PBE0-D3(BJ)/SMD//B3LYP-D4 predicts that the aqueous cleavage of the Ge-Si bond of GeH2(OH)-SiH3 (a cluster model of SiGe) by NH2O⁻ (3 further explicit waters, etchant at 1 mol/L, associative path) (remark: this method missed its lab check; ωB97M-V's barriers for Ge and SiGe are far above those from measured etch rates) has a Gibbs energy barrier at 25 °C (largest rise from the reactants or any minimum reached first) of 85.6 kJ/mol and a log10 of the Eyring rate per bond in s⁻¹ (25 °C, 1 mol/L of etchant) of -2.2.
ωB97M-V/SMD//B3LYP-D4 gives the aqueous cleavage of the Si-N bond of Si(NHSiH3)F2-NHSiH3 (a cluster model of silicon nitride) by two HF (3 further explicit waters, etchant at 1 mol/L, its parts already together, an alternative to the lowest path found, associative path) (remark: this method missed its lab check; rough, as a constrained structure stands in for a saddle; ωB97M-V's Si-N barriers are far below those from measured etch rates) a Gibbs energy barrier at 25 °C (largest rise from the reactants or any minimum reached first) of 48.0 kJ/mol.
ωB97M-V/C-PCM//B3LYP-D4 predicts that the aqueous cleavage of the Si-Si bond of Si(NH2)3-SiH3 (a cluster model of silicon-rich nitride) by F⁻ (1 M etchant, 3 more waters treated explicitly, associative channel) (remark: this method missed its lab check) has a Gibbs energy barrier at 25 °C (largest rise from the reactants or any minimum reached first) of 62.0 kJ/mol and a log10 of the Eyring rate per bond in s⁻¹ (25 °C, 1 mol/L of etchant) of 1.9.
ωB97M-V/SMD//B3LYP-D4 gives the aqueous cleavage of the Si-O bond of SiF3-OZr(OH)3 (a cluster model of a silicate of Zr) by F⁻ (3 further explicit waters, etchant at 1 mol/L, associative path) (remark: this method missed its lab check; the metal has fewer neighbors than in many solids, so may react far more easily than its film; the metal may hold too few waters; forms with a further bridge, which can be much lower, were left out) a Gibbs energy barrier at 25 °C (largest rise from the reactants or any minimum reached first) of 38.7 kJ/mol and a log10 of the Eyring rate per bond in s⁻¹ (25 °C, 1 mol/L of etchant) of 6.0.